Calculations on an extra P atom in amorphous Zr41Si11N48 (relaxed from the largest voids, mean over sites) with r2SCAN (remark: this method missed its lab check; a learned potential made the glass; single hops understate the barrier to diffusion) yield a barrier of the easiest single hop of 0.95 eV and a solution energy at the easiest hop's saddle (against bulk P) of 0.57 eV. With PBEsol, we obtain for B_i at the Σ3 (111)[1-10] symmetric tilt GB of fluorite-structured NiSi2 (areal solute density 1/0.88 nm⁻²) (remark: not checked against measurements; on the faces it's nearly two separate defects) a Rice-Wang change in the work of separation per solute atom (negative if embrittling) (solute at its most stable site on either fracture surface) of 1.24 eV. Calculations on an O atom (bonded to 3 In and 1 Zn; 3.70 Å from the defect) at interstitial H (charge +1; as a hydroxyl; nearest metals In at 2.5 Å, In at 2.6 Å, Zn at 2.6 Å, In at 2.7 Å and Zn at 2.7 Å) in amorphous mixed oxide of indium, gallium and zinc in the atomic proportions 5:1:3 with HSE06 on r2SCAN geometries (remark: such values missed their lab check; a learned potential made the glass) yield a quadrupole coupling C_Q of ¹⁷O of 1.99 MHz. Calculations on rhombohedral InGaZnO4 (R3m) with Re substituting for 11.1% of the Zn (1.4×10²¹ dopants per cm³) (crystal with Ga and Zn in separate layers, neutral periodic doping, lattice not relaxed after doping (undoped r2SCAN), site symmetry 1, without SOC) with r2SCAN (remark: not checked against measurements; another form is close in energy, and other methods may prefer it) yield a calculated mean energy of the lowest majority-spin impurity band in the gap (above the valence band edge) of 1.09 eV, a calculated bottom of the lowest majority-spin impurity band in the gap (above the valence band edge) of 1.07 eV, a calculated top of the lowest majority-spin impurity band in the gap (above the valence band edge) of 1.10 eV, a filling of the lowest majority-spin impurity band in the gap of 100 %, a share on Re of the lowest majority-spin impurity band in the gap of 70 % and a share on Re's neighbors of the lowest majority-spin impurity band in the gap of 16 %. Calculations on Zn_5 cluster on 1L-MoTe2 (putative global minimum, unreacted with the surface) with r2SCAN+rVV10 (remark: this method missed its lab check) yield a binding energy per atom against isolated adatoms (positive if bound) of 0.36 eV, an energy to detach one atom as an isolated adatom of 0.54 eV, an energy per atom relative to the bulk metal of 1.12 eV, a binding energy per atom against free atoms (positive if bound) of 0.57 eV and an energy to split into adsorbed clusters of 3 and 2 atoms of 0.70 eV. Calculations on the reaction La-O-H* + InMe3 → La-O-InMe2* + CH4 (next cycle's ligand exchange; following O-H* + LaCp3 → O-La(C5H5)2* + CpH and then O-La(C5H5)2* + H2O → O-La(C5H5)(OH)* + CpH and then O-La(C5H5)(OH)* + H2O → O-La(OH)2* + CpH; the grafted La is bonded to two O and two OH of the surface) on α-cristobalite SiO2(101) with 4.9 single silanols per nm² (1.63 nm² cell) with r2SCAN+rVV10 (remark: the reference surface relaxed to a lower form; the starting fragment isn't quite the equation's) yield a calculated gap of the thin slab with its surface states (before the step) of 5.66 eV, a calculated gap of the thin slab with its surface states (at the transition state) of 4.46 eV and a calculated gap of the thin slab with its surface states (after the step, with any gaseous product gone) of 5.18 eV. Calculations on an ordered monolayer of the phosphonic acid C11H26NO3P (R-PO(OH)2 → RPO3H* + H*, R = 11-aminoundecyl, H* on a surface anion) on clean anatase TiO2(101) surface (coverage 3.45 molecules nm⁻², 2 per surface cell) with optB88-vdW on rev-vdW-DF2 geometries (remark: not checked against measurements) yield a reaction energy per molecule (from the uncoated surface and the gas, negative if favourable) of -3.60 eV. With rev-vdW-DF2, we obtain for the reaction N2H4* → 2 NH2* on Ir(111) precovered with 2.5 Me-amd per nm² (1.61 nm² cell, Me-amd: N,N'-dimethylacetamidinate) (remark: this method missed its lab check on clean surfaces' barriers; any barrier to entering the layer is left out) an energy of the transition state relative to the gas-phase reactant of -0.90 eV. With r2SCAN-D4/SMD//B3LYP-D4, we obtain for the aqueous cleavage of the Al-As bond of Al(OH)2(H2O)-AsH2 (a cluster model of AlAs) by HCl (3 further explicit waters, etchant at 1 mol/L, its parts already together, direct path with no adduct) (remark: this method missed its lab check; includes the metal's uptake of water; the metal may hold too few waters) a Gibbs energy of the reactant complex relative to the separated reactants (25 °C) of -25.2 kJ/mol, a Gibbs energy of the first transition state relative to the separated reactants (H transfer, 25 °C) of 9.3 kJ/mol, a Gibbs energy of the intermediate relative to the separated reactants (with the bond whole and no new group other than water on the metal, 25 °C) of -64.1 kJ/mol, a Gibbs energy of the second transition state relative to the separated reactants (Al-Cl forms and Al-As breaks, 25 °C) of -28.3 kJ/mol and a Gibbs energy of the product complex relative to the separated reactants (25 °C) of -97.0 kJ/mol. With r2SCAN, we obtain for Be on Ga's site next to F on N's site in wurtzite GaN (P63mc) (net spin 1 μB at charge 0 and 0 μB at charge -1) (remark: one charge is never the lowest (negative U); this method missed its lab check) a transition level above valence band (0/-1) of 2.12 eV and a transition level below conduction band (0/-1) of 0.24 eV. With r2SCAN, we obtain for RuSi (Pm-3m, no. 221) (fully relaxed (110)[1-10] shear deformation) (remark: not checked against measurements; approximate; only a few wavevectors were tested) a true stress at the first instability (by a soft phonon) of 19.9 GPa and an engineering shear strain at the first instability of 12.0 %. Calculations on an In atom (in C2H6In; bonded to 2 C, and to Br of the surface) of reacted InMe3 (split into C2H6BrIn (with Br from the slab, with no bond to the surface) and CH3 (on Si)) on Si(100)-(2×1):Br with Br–Si–Si–Br dimers (adsorbed at an areal density of 0.85/nm²) with HSE06 ΔSCF on r2SCAN+rVV10 geometries (remark: not checked against measurements; other products may be lower) yield a core-level In 3d5/2 binding-energy shift (relative to In bonded to 3 C in gaseous InMe3) of -0.59 eV. Calculations on an In atom (neighbours O at 2.04, 2.12, 2.22 and 2.24 Å; H at 1.81 Å; nearest metal In at 3.24 Å; 1.81 Å from the defect) at interstitial H (charge -1; as H on metal; nearest metals In at 1.8 Å, In at 2.2 Å, In at 2.5 Å, Ga at 3.0 Å and Ga at 3.2 Å) in amorphous indium gallium oxide with an atomic In:Ga ratio of 1:1 with LAK ΔSCF on r2SCAN geometries (remark: not checked against measurements; a learned potential made the glass; usually not the lowest form at this charge; without the cell's charged background, about 0.2 eV higher per unit of positive charge) yield a core-level In 3d binding-energy shift (relative to its element's mean in the defect-free film) of -0.38 eV. With LAK on r2SCAN geometries, we obtain for an O atom (bonded to 3 In and 1 Ga; 3.66 Å from the defect) at an O vacancy (charge +2; the missing O was bonded to 2 In, 1 Ga and 1 Zn; nearest metals In at 2.5 Å, Zn at 2.5 Å, In at 2.6 Å, Ga at 3.1 Å and Ga at 3.1 Å) in amorphous In-Ga-Zn oxide (In:Ga:Zn = 3:2:1) (remark: such values missed their lab check; a learned potential made the glass) a quadrupole coupling C_Q of ¹⁷O of -1.68 MHz. With RPBE on r2SCAN geometries, we obtain for Bi on Ta's site in amorphous Ru37Ta37N26 (mean over sites) (remark: not checked against measurements; a learned potential made the glass; some hops differ from the host atom's; only 2 sites gave a value; sites were chosen for an easy hop of the host's atom) a binding energy to a neighbouring Ta vacancy (positive if they attract) of 0.40 eV and an activation energy of the vacancy hop relative to Ta's own (barrier difference less binding) of -1.25 eV. With ωB97X-D3(BJ), we obtain for gaseous LaCp2H⁻ (doublet, anion of: bis(cyclopentadienyl)hydridolanthanum) a zero-point energy of 4.661 eV. Calculations on the aqueous cleavage of the Si-O bond of Si(CH3)2(OH)-OSi(OH)3 (a cluster model of a low-k organosilicate) by HF with HCl (3 further explicit waters, etchant at 1 mol/L, its parts already together, associative path) with PBE0-D3(BJ)/SMD//B3LYP-D4 (remark: this method missed its lab check) yield a Gibbs energy of the reactant complex relative to the separated reactants (25 °C) of -4.2 kJ/mol, a Gibbs energy of the first transition state relative to the separated reactants (Si-F forms and 2 H transfers, 25 °C) of 44.3 kJ/mol, a Gibbs energy of the intermediate relative to the separated reactants (adduct, 25 °C) of 43.9 kJ/mol, a Gibbs energy of the second transition state relative to the separated reactants (Si-O breaks and 2 H transfers, 25 °C) of 57.4 kJ/mol and a Gibbs energy of the product complex relative to the separated reactants (25 °C) of -11.1 kJ/mol. With r2SCAN on HSE06 geometries, we obtain for Al-site Ga complexed with Al-site Hf (Ga_Al–Hf_Al) in wurtzite AlN (P6_3mc, no. 186) (charge 0, spin 1/2, about C1 symmetry, nucleus: Ga with 4 N at 1.93 to 1.95 Å, part of the defect, 3.14 Å from the atom with the most spin) (remark: rough, as it's sensitive to the k-mesh; the isotropic part lacks core polarization; in a test radical the isotropic part was over 25% off the all-electron value) an isotropic ⁶⁹Ga hyperfine coupling a of -10.4 MHz and an axial ⁶⁹Ga hyperfine coupling b (A∥ = a + 2b) of -0.82 MHz. With rev-vdW-DF2, we obtain for SiH2(NHtBu)2 adsorbed on W(110), with half a layer of O in threefold hollows (2×1) (undissociated, 0.59 molecules/nm²) (remark: at best metastable, as a reacted form is lower in r2SCAN+rVV10) a shortest bond from adsorbate H to surface W of 1.92 Å. Calculations on Tl-doped 4H-SiC (P6₃mc, 1.3×10²¹ cm⁻³, 2.78% of Si sites substituted) (uncharged dopants in a regular array, each on a hexagonal site next to 4 carbon atoms, r2SCAN lattice as before doping, 3m symmetry at the dopant, SOC ignored) with HSE06 on r2SCAN geometries (remark: not checked against measurements; another form is close in energy, and other methods may prefer it) yield a magnetic moment per dopant of 1 μB, a magnetic moment on Tl of 0.08 μB and a magnetic moment on Tl's neighbors of 0.35 μB. With r2SCAN ΔSCF on r2SCAN+rVV10 geometries, we obtain for a surface Hf atom (bonded to 5 O, and to Cl of the adsorbate; 1.7 Å below the adsorbate-free surface's top heavy atom) beside reacted HCl (split into Cl (on Hf) and H (on O)) on pristine surface of amorphous HfO2 (adsorbed at an areal density of 0.84/nm²) (remark: its lab check passed, but had no case like this; one small patch, and a learned potential made the glass; its calibration, in a metal, may not carry over; other products may be lower; less sure for a transition metal in a compound) a core-level Hf 4f7/2 binding energy (from the vacuum level of the adsorbate-free surface, calibrated to one measured line) of 22.08 eV. Calculations on Mo substituting for Si at the (211) twin boundary in C11b WSi2 (one solute atom per 0.85 nm²) with PBEsol (remark: not checked against measurements) yield a Rice-Wang change in the work of separation per solute atom (negative if embrittling) (solute at its most stable site on either fracture surface) of 0.15 eV. With PBEsol on r2SCAN+rVV10 geometries, we obtain for Be-substituted rocksalt SrO (4 Be_Sr per 16-f.u. cell) (one special quasirandom structure, stress-free, space group P1, pseudo-cubic axes ordered a ≤ b ≤ c) (remark: this method missed its lab check) an optical permittivity along a of 3.49, an optical permittivity along b of 3.56 and an optical permittivity along c of 3.49. Calculations on Sb on Si's site next to a vacancy of Si in zinc-blende SiGe (F-43m) (an ordered alloy, net spin 1 μB at charge 0 and 2 μB at charge -1) with r2SCAN (remark: the same atoms are lower as another defect; the spin is unsure; such values missed their lab check) yield a relaxation energy (charge 0, from the geometry of charge -1) of 0.03 eV, a Huang Rhys factor (charge 0, from the geometry of charge -1) of 2.6, an effective phonon energy (charge 0, along the 0/-1 configuration coordinate) of 11 meV, a relaxation energy (charge -1, from the geometry of charge 0) of 0.07 eV, a Huang Rhys factor (charge -1, from the geometry of charge 0) of 5.7 and an effective phonon energy (charge -1, along the 0/-1 configuration coordinate) of 12 meV.